LDA predicts that the (100) surface plane of YNbAsO (#129) (9.8 Å slab) has a work function of 3.95 eV. HSEsol+SOC predicts that a (111) film of Ti3Te (about 7 Å thick, with Sn for the outermost Ti) has a work function of 3.97 eV. GGA-PBEsol gives the (010) surface plane of Au₂Ag₃ (#43) (10.5 Å slab) (remark: doubtful: a label or description may not fit the structure that was computed) a work function of 4.44 eV. HSE gives the (110) surface plane of TaPdZn₂ (#123) (10.1 Å slab) a work function of 4.45 eV. MS-PBEl predicts that Cd_Ga (next to 1 Ga and 3 Te) in a sheet of Ga₂TeS (1 out of 18) (remark: doubtful) has a work function of 4.81 eV. HSE predicts that the (101̄0) surface plane of Ca₂Pd₄InSn (#164) (3.9 Å slab) has a work function of 3.38 eV. optPBE-vdW gives the (100) surface plane of Ni₇GaP₂ (#139) (5.4 Å slab) a work function of 4.81 eV. LDA predicts that the (101̄0) surface plane of IrGa₂ (#189) (6.1 Å slab) has a work function of 4.93 eV. HSE gives the (110) surface of Sc4WRu5 (P4/mmm) (4.4 Å film) a work function of 3.89 eV. r2SCAN+SOC predicts that the (110) surface of V2RhPd2 (I4/mmm) (7.6 Å film) has a work function of 4.58 eV. r²SCAN gives the (101̄0) surface plane of Ca₄Zn₃Sn (#166) (7.5 Å slab) a work function of 3.01 eV. HSEsol predicts that the (001) surface plane of NaCl-type plutonium antimonide (12.3 Å slab) has a work function of 4.28 eV.